crystal & symmetry & case & functional & remark & result \\
\hline
OH-terminated amorphous Al$_2$O$_3$ (7.2 OH nm⁻²) & - & reaction [C4H10O3Si]H* + MoCl5 → [C4H10O3Si]MoCl4* + HCl at a full inhibitor layer of butyltrihydroxysilane (bound by Si(nBu)(OH)3 + OH* → SiC4H11O3* + H2O; 3.6 per nm²), less one molecule per cell,, 1.11 nm² cell, gas at 10 Pa & transition-state theory on r2SCAN+rVV10 & not checked against measurements; one patch of a glass that a learned potential made; the reference layer relaxed to a lower form; the slab has a lower form; with estimated vibrations & base-10 logarithm of the per-site net rate in s⁻¹ at 250 °C, assuming no competing reactions 3.3; base-10 logarithm of the per-site net rate in s⁻¹ at 400 °C, assuming no competing reactions 2.6; base-10 logarithm of the per-site net rate in s⁻¹ at 550 °C, assuming no competing reactions 2.2 \\
single Mo adatom on the Co(0001) surface whose outermost layer is one-quarter Mg & - & - & RPBE & the adatom is metastable, as it's lower once it enters or rearranges the surface; the added element's arrangement is assumed & shortest adatom–Co bond length at the global-minimum site 2.27 Å; h$_{ad}$ at the global-minimum site (zero at the clean surface's outermost atom) 0.84 Å; q$_{Bader}$ at the most stable adsorption site -0.22 e; abs(μ$_{spin}$) on the adatom (Hirshfeld, lowest site) 0.56 μB \\
one Ca atom on free-standing pristine monolayer 1H-MoTe2 & - & - & rev-vdW-DF2 on r2SCAN+rVV10 geometries & the same calculation in r2SCAN+rVV10 missed its lab check & E$_b$ at the lowest-energy site, relative to the free atom (positive = bound) 0.95 eV; E$_{TS}$ − E$_{free}$ atom for penetration through the sheet 1.04 eV \\
Ag replacing one Si atom in the outermost atomic layer of the Si-terminated (112) surface of tetragonal WSi$_2$ & - & - & rev-vdW-DF2 & - & height of Ag relative to the top atomic plane of the clean surface 0.42 Å; Ag off-centering distance 0.42 Å; nearest-neighbor Ag–Si distance 2.69 Å; nearest-neighbor Ag–W distance 2.86 Å; QTAIM charge of Ag -0.08 e; greatest distance moved by a host atom 0.09 Å \\
cubic silicon (Si) & No. 227 & under a constant hydrostatic pressure of 4 GPa, in tension along [111], other stresses relaxed, stress and strain counted from the hydrostatic state & r²SCAN & - & lowest phonon frequency at 17.5% tensile strain (small-supercell wavevectors, translational modes excluded, negative if imaginary) 3.98 THz \\
clean GaAs(111)A-2×2 & - & neutral In atom on Ga's site, 1.66 nm² cell & rev-vdW-DF2//r2SCAN+rVV10 & r2SCAN+rVV10 missed its lab check & segregation energy from the fifth atomic layer to the top atomic layer (negative if favourable) -0.13 eV; energy change on moving the solute from the fifth to the third atomic layer (negative if favourable) -0.09 eV \\
a 6-atom Ru cluster on bare β-Mo2N(001) & - & lowest form found, unreacted with the surface & GGA-PBEsol & the same calculation in r2SCAN+rVV10 missed its lab check; a larger cell may hold a lower, longer shape & E$_f$/atom, referenced to the bulk metal 1.27 eV; E$_{bind}$ per atom, free-atom reference (positive = stable) 6.50 eV \\
amorphous SiO2 with 4.1 OH per nm² & - & reaction O-[C3H9Si]* + WF6 → O-WF5* + [C3H9Si]F at a full inhibitor layer of (dimethylamino)trimethylsilane (bound by SiMe3(NMe2) + H* → SiC3H9* + C2H7N; 2.8 per nm²), 1.45 nm² cell, gas at 10 Pa & transition-state theory on rev-vdW-DF2//r2SCAN+rVV10 & not checked against measurements; one patch of a glass that a learned potential made; the slab has a lower form; with estimated vibrations & base-10 logarithm of the per-site net rate in s⁻¹ at 250 °C, assuming no competing reactions -15.4; base-10 logarithm of the per-site net rate in s⁻¹ at 400 °C, assuming no competing reactions -12.2; base-10 logarithm of the per-site net rate in s⁻¹ at 550 °C, assuming no competing reactions -10.2 \\
amorphous oxide of In and Ga in the atomic ratio 1:1 & - & In atom (neighbours O at 2.11, 2.12, 2.16, 2.18, 2.27 and 2.54 Å; nearest metal In at 3.21 Å; 4.76 Å from the defect) at an O vacancy (charge +1; the missing O was bonded to 1 In and 2 Ga; nearest metals Ga at 1.9 Å, Ga at 2.0 Å, In at 2.5 Å, In at 2.9 Å and Ga at 3.2 Å) & HSE06 on r2SCAN geometries & a learned potential made the glass; it may ionize in a larger cell; this form is never the stable one in HSE06 & s-orbital spin population in the atom's PAW sphere 0.005 electrons; p-orbital spin population in the atom's PAW sphere 0.003 electrons; d-projected spin population within the atomic PAW sphere 0.001 electrons \\
surface reaction CH$_2$C(O)CH$_2$O_ads → CH$_2$C(CH$_2$)O_ads + O_ads on single-crystal Cu(111) & - & - & harmonic transition-state theory on rev-vdW-DF2 & this method missed its lab check on barriers & log10 of the forward rate coefficient in s⁻¹ at 200 °C 2.8; log10 of the forward rate coefficient in s⁻¹ at 300 °C 4.6; log10 of the forward rate coefficient in s⁻¹ at 400 °C 5.9; log10 of the backward rate constant in site⁻¹ s⁻¹ at 300 °C and unit coverages 6.5 \\
one O adatom on the S-terminated face of free-standing Janus MoSSe monolayer (2H phase) & - & - & r2SCAN+rVV10 & not checked against measurements & binding energy of the free neutral atom to the sheet (positive if bound) 3.40 eV \\
a free-standing (110) film of 8 cation layers cut from polar orthorhombic (Pca21) HfO2 & - & polar axis c, with 1 NH3 taken up on each face per 36 Å² cell & one-shot HSE06 on r2SCAN+rVV10 orbitals and geometries & not checked against measurements; sensitive to the arrangement of H & ionization energy shift with respect to the bare film (referenced to the bulk band edge, average of both faces) 0.09 eV \\
Al-substituted ZnO (P63mc, Zn-site dopant fraction 2.08%, dopant density 8.8×10²⁰ cm⁻³) & - & periodic array of neutral dopants, at the undoped r2SCAN lattice, no spin-orbit coupling & r²SCAN & not checked against measurements & Ω$_{cell}$ × rms electron–dopant matrix element M$_{kk}$′ for k and k′ 0.60 Å⁻¹ apart at 1.05 eV from the band edge 12 eV Å³ \\
low-density amorphous structure of InGaZnO$_4$ at 4.75 grams per cubic centimetre & - & Ga atom (neighbours O at 1.82, 1.83, 1.84 and 1.88 Å; nearest metal Ga at 2.88 Å), defect-free, quenched sample 1 & r²SCAN & not checked against measurements; a learned potential made the glass & Ga 1s BE shift (initial state only) vs. mean Ga BE of the defect-free film -0.28 eV \\
amorphous hydrogenated silicon carbonitride (a-SiCN:H) containing 39 at.% hydrogen (Si$_{36}$N$_{22}$C$_{28}$H$_{54}$ model) & - & one N2 molecule, at one cell's lowest site, centred 2.17 Å from the nearest atom of the undisturbed glass, closest contact N to H 2.57 Å & PBE0-D3(BJ) on r2SCAN+rVV10 geometries & not checked against measurements; the glass is a bond-switching model & insertion energy (from the gas phase, negative when bound) -0.14 eV \\
ScAl7N8 & Cm & Ti on Al's site, an ordered alloy, on the 2a site with 4 N neighbours at a mean 1.91 Å & r²SCAN & the spin is unsure & number of unpaired spins in charge state +1 0.0; number of unpaired spins in charge state 0 1; number of unpaired spins in charge state -1 2; local magnetic moment on the Ti atom in charge state 0, within its PAW sphere 0.82 μB; local magnetic moment on the Ti atom in charge state -1, within its PAW sphere 1.17 μB \\
β-Ga2O3 & C2/m & vacancy of Ga, on the Ga site with 4 O neighbours at a mean 1.84 Å, net spin 3 μB at charge +2 and 2 μB at charge +1 & HSE & the same atoms are lower as another defect; the spin is unsure; from an extrapolated curve; such values missed their lab check & reorganization energy in charge state +2, from the optimized geometry of charge state +1 1.05 eV; Huang–Rhys S of the final charge state +2 after a vertical transition at the geometry of charge state +1 28 \\
a stack of amorphous SiO2 between TiN(001) electrodes with 1.7 more O per nm² & - & interface 2 & r²SCAN & one small model of the interface & n_N-Si (areal density of electrode-to-oxide bonds) 0.9 per nm²; average N-Si bond length at the electrode/oxide interface, from electrode to oxide 1.74 Å; n_Ti-O (areal density of electrode-to-oxide bonds) 6.9 per nm²; average Ti-O bond length at the electrode/oxide interface, from electrode to oxide 2.01 Å \\
gas-phase reaction e + CF$_3$NF$_2$ → NF$_2$CF$_2$ + F⁺ + 2e & - & parent molecule: pentafluoromethylamine & ωB97M-V//ωB97X-D3(BJ) & - & thermodynamic energy threshold E$_{thr}$ at 0 K 22.85 eV \\
hydroxylated ($\bar{1}$11) surface of monoclinic ZrO$_2$, bearing 4.5 bridging OH groups per square nanometre & - & reaction O-H* + Hf(NEtMe)4 → O-Hf(NEtMe)3* + HNEtMe (first ligand exchange), 1.33 nm² cell & r2SCAN+rVV10 & crowded by its periodic images & ZPE correction to the activation barrier, relative to the adsorbed state -0.10 eV; zero-point correction to E$_{TS}$, with the separated reactants as the zero of energy -0.08 eV \\
SiO$_2$ on strained Si$_{0.5}$Ge$_{0.5}$(001) lattice-matched in plane to Si & - & Ge atom (bonded to 1 B at 2.08 Å, 2 Si at 2.43 to 2.44 Å and 1 Ge at 2.45 Å; bonded to the added B; 2.0 Å into the Si0.5Ge0.5 from the interface) at a Si dangling bond (backed by two Si and one Ge, a centre of the Pb family) with B in place of the Si (charge 0; 1.2 Å into the Si0.5Ge0.5 from the interface) in a stack & PBEsol ΔSCF on HSE06 geometries & atoms' shifts narrowly missed their lab check; one small model of the interface; the alloy is an ordered stand-in & Ge 2p binding energy shift with respect to the same atom without the defect -0.09 eV; initial-state term of ΔE$_B$(Ge 2p) relative to the same atom in the defect-free model -0.06 eV; core-hole screening contribution to the Ge 2p shift with respect to the same atom in the absence of the defect -0.03 eV \\
rutile germanium oxide & No. 136 & vacancy–H defect pair (V$_{Ge}$–H$_{i}$), charge -2, spin 1/2, about Cs symmetry & HSE & - & spin population summed over all Ge atoms -0.02 electrons; spin population summed over all H atoms 0.00 electrons; spin population summed over all O atoms 1.02 electrons \\
dissociative ionization of gas-phase TaHCl$_4$ by electron impact to give TaCl$_4$⁺ + H + 2e⁻ & - & - & ωB97M-V//ωB97X-D3(BJ) & not checked against measurements & thermodynamic energy threshold E$_{thr}$ at 0 K 9.65 eV \\
an adlayer of atomic F on Al/Co-terminated CoAl(110) & - & 0.91 nm² cell & rev-vdW-DF2 & not checked against measurements; the surface itself rearranges; the program warned about an electronic state & average formation energy per adsorbate with respect to F$_2$ gas, 11.0 adsorbates/nm² -3.65 eV; average formation energy per adsorbate with respect to F$_2$ gas, 13.2 adsorbates/nm² -3.62 eV \\